Calculated properties

binary-encounter-Bethe (BEB) theory on G0W0 levels//ωB97X-D3(BJ) predicts that gaseous ZrCl4(PH3) (name: tetrachloro(phosphine)zirconium) (remark: not checked against measurements) has a total electron ionization (EI) cross-section maximum of 22.9 Å² and a position of the maximum in the electron ionisation cross-section of 67 eV.